First-principles data

r²SCAN+rVV10 run on C12H21F2NO3S (P21) finished: field gradient Vzz (N) = -10.5 ×10²¹ V/m², field gradient's asymmetry (N) = 0.26, quadrupole coupling size (N) = 5.21 MHz, highest NQR line (N) = 4.24 MHz, field gradient Vzz (S) = -20.2 ×10²¹ V/m², field gradient's asymmetry (S) = 0.49
DFT-r2SCAN run on BaCuPo2O7 (Ama2) finished: energy of formation = -1.3 eV/atom
DFT-r2SCAN run on Ca3Ni2Ge4 (C2/m) finished: states at the Fermi level per eV per atom of its element (Ca 3d) = 0.33, states at the Fermi level per eV per atom of its element (Ni 3d) = 0.62, states at the Fermi level per eV per atom of its element (Ge 4s) = 0.042, states at the Fermi level per eV per atom of its element (Ge 4p) = 0.42
r²SCAN+rVV10 run on Ba6N3IBr2 (P-3m1) finished: mean Bader basin volume (Ba) = 27.8 Å³, mean Bader basin volume (N) = 22.0 Å³, mean Bader basin volume (I) = 45.6 Å³, mean Bader basin volume (Br) = 38.5 Å³